B2GP-PLYP-D3(BJ)//ωB97X-D3(BJ) run on the gas-phase ion-pair formation e⁻ + WO(OH) → W(OH)⁺ + O⁻ + e⁻ (remark: not checked against measurements) finished: minimum energy thermochemically required for the reaction at 0 K = 13.79 eV